Computed values

Sr6Te4SSe (C2/m)
functional: r²SCAN
harmonic average of the effective mass of holes over crystal directions: 0.420 m₀
mixing energy relative to Sr6S5Se and Sr6Te5Se in the C2/m structure: 24.46 meV/atom

BeMg3C2 (Pn-3m)
functional: SG4
harmonic average of the effective mass of holes over crystal directions: 0.355 m₀
max. Γ phonon freq. (computed cell): 577.1 1/cm

K8Au4P2BiSb (Imm2)
functional: GGA-PBEsol
remark: doubtful
harmonic average of the effective mass of holes over crystal directions: 1.185 m₀

Zn2Sr4SbP3 (Cm)
functional: r²SCAN
harmonic average of the effective mass of holes over crystal directions: 0.430 m₀
mixing energy relative to Sr2ZnSb2 and Sr2ZnP2 in the Ibam structure: 26.28 meV/atom